r2SCAN+rVV10 gives a surface O atom (bonded to Si, and to Al of the adsorbate; 0.3 Å below the adsorbate-free surface's top heavy atom) beside the adsorbed product of the step O-AlMe(OiPr)* → O-AlHMe* + Me2C=O (earlier: AlMe2(OiPr) monomer binds at O-H and loses Me as CH4) on α-cristobalite SiO₂(101) surface with 4.9 single silanol groups per nm² (surface concentration Γ = 0.61 nm⁻²) (remark: the product may have lower forms) a bond length O-Si of 1.59 Å and a bond length O-Al (to the adsorbate) of 1.74 Å.